Calculated properties

dissociation step *CH2OH → *CH2 + *OH on the (110) facet of NiAl terminated by both Al and Ni / harmonic transition-state theory on r2SCAN+rVV10//rev-vdW-DF2 (remark: the same calculation in rev-vdW-DF2 missed its lab check on barriers) / 200 °C forward rate constant, log10(k/s⁻¹) 8.5 / 300 °C forward rate constant, log10(k/s⁻¹) 9.4 / 400 °C forward rate constant, log10(k/s⁻¹) 10.0 / log10 kb (s⁻¹ per site, unit coverages) at 300 °C 2.2
a free-standing (0001) film of 4 cation layers cut from wurtzite (P63mc) ZnO, 2×2 cell, with 2 × (F⁻ added on the positive face and H⁺ added on the negative face) per 36 Å² cell / r2SCAN+rVV10 (remark: not checked against measurements) / average metal–fluorine bond distance for F bonded to 3 cations at the positively poled surface 2.15 Å / mean Bader charge of 3-coordinate fluorine at the positively polarised face -0.77 e / average metal–oxygen bond distance for O bonded to 4 cations at the positively poled surface 1.98 Å / mean Bader charge of 4-coordinate oxygen at the positively polarised face -1.25 e
bare a-Al2O3, surface Al atom (bonded to 3 O, and to F of the adsorbate; 0.6 Å below the adsorbate-free surface's top heavy atom) beside reacted HF (split into F (on Al) and H (on O)), surface concentration Γ = 0.90 nm⁻² / r2SCAN ΔSCF on r2SCAN+rVV10 geometries (remark: its lab check passed, but had no case like this; one small patch, and a learned potential made the glass; its calibration, in a metal, may not carry over; other products may be lower) / Al 2p3/2 core-level binding energy (CLBE, from the surface's pre-adsorption vacuum level, aligned to one measured peak) 80.46 eV
Al3Sc in Pm-3m, slip by 1/2[1-10] on (111), between atomic planes 2.36 Å apart / PBEsol on r2SCAN geometries (remark: not checked against measurements) / γ_usf, relaxed parallel as well as perpendicular to the slip plane 675 mJ/m²
isolated system of one neutral phosphorus atom and one neutral gallium atom, spin-polarized (unrestricted), lowest state found / scalar-relativistic Hartree-Fock (remark: unlike r2SCAN's) / net number of unpaired electrons at 0.45 Å 2
thermal ALD of WSi2 on Si-terminated tetragonal WSi2(112) using WF6 and then SiH2I2, doses: 10 Pa for 2 s then 100 Pa for 10 s, with 5 s purges / a mean-field microkinetic model on rev-vdW-DF2 (worse than guessing on published processes) (remark: this model missed its lab check; some by-products' volatility is assumed; saturation is unsure, as dense layers rebuild the surface; self-limited growth, off the film's composition) / net Si GPC at 300 °C 0.00 atoms/nm² / net W GPC at 300 °C 0.18 atoms/nm² / net Si GPC at 400 °C 0.57 atoms/nm² / net W GPC at 400 °C 2.8 atoms/nm²
clean tungsten (110) surface, reaction [C2H3O2]* + Mo(cht)(CO)3 → [C2H3O2]Mo(cht)(CO)2* + CO (Mo(cht)(CO)3 = tricarbonyl(cycloheptatriene)molybdenum) at a full inhibitor layer of acetic acid (bound by AcOH → C2H3O2* + ½ H2; 7.4 per nm²), supercell area of 1.48 nm² / optB88-vdW//r2SCAN+rVV10 (remark: not checked against measurements) / adsorbed-product state energy with respect to the isolated reactants 0.75 eV / ΔE, separated reactants → separated products 0.96 eV
Ce-substituted Pca2₁ ZrO2, 6.25% of cation sites, Zr30Ce2O64 SQS (one configuration), (111) film strained biaxially by -3%, collective polarization reversal, o-t-o path / r2SCAN+rVV10 (remark: this method missed its lab check; real films switch at far lower fields) / ideal coercive field from the steepest point of the switching energy profile, forward 11.4 MV/cm / intrinsic coercive field from max. dE/dP along the path, backward switching 8.4 MV/cm